Simulation summary

PET-OMAD-S (machine-learned potential) run on Al₃Ga₆InP₁₂Sb₂ (space group C2) (remark: doubtful: the cell and its end members may not have kept one structure) finished: energy relative to the composition-weighted average of InGa₂AlP₄ and SbGa₂AlP₄ in their Amm2 forms = -0.583 meV atom⁻¹